{"compound": "hexagonal dicalcium nitride", "space_group": "P63/mmc", "method": "r²SCAN+rVV10", "computed band gap [eV]": 0.00}
{"compound": "TlAu3S2", "space_group": "P-3m1", "method": "r2SCAN meta-GGA", "magnetic moment [μ_B/atom]": 0.00}
{"compound": "hexagonal NaSrP", "space_group": "P63/mmc", "method": "LAK", "ρ [g/cm^3]": 3.11, "decomposition energy ΔEd (compound minus competing phases) [meV/atom]": 77}
{"compound": "Zn5Te3S2", "space_group": "I-4m2", "method": "DD-RSH-CAM with spin-orbit coupling", "computed band gap [eV]": 2.09}
{"compound": "orthorhombic Ba2YO2(AsO4)", "space_group": "Amm2", "method": "HSE06 hybrid DFT", "atomic volume [Å3/atom]": 15.4}
{"compound": "rhombohedral Li4EuP2", "space_group": "R-3m", "method": "r2SCAN meta-GGA", "formation energy from the elements [eV per atom]": -0.96}
{"compound": "orthorhombic LaMnGe2", "space_group": "Cmcm", "method": "r2SCAN meta-GGA", "magnetic moment [μ_B/atom]": 0.00}
{"compound": "trigonal Cr2IrN", "space_group": "P-3m1", "method": "r2SCAN meta-GGA", "ρ [g/cm^3]": 11.72, "decomposition energy ΔEd (compound minus competing phases) [meV/atom]": 136, "cohesive energy [eV per atom]": 5.13, "DOS at the Fermi level [per eV per atom]": 0.44}
{"compound": "hexagonal HoAu3", "space_group": "P63/mmc", "method": "r2SCAN meta-GGA", "bulk modulus [GPa]": 115}
{"compound": "cubic LuPt2", "space_group": "Fd-3m", "system": "(110) facet", "method": "r2SCAN meta-GGA", "surface energy [J m⁻²]": 1.56}
{"compound": "β-platinum dioxide", "method": "HSE06 hybrid DFT", "computed direct gap Eg^dir [eV]": 2.18}
{"compound": "trigonal YCr2O6", "space_group": "P-31m", "method": "r²SCAN+U", "formation energy from the elements [eV per atom]": -2.46}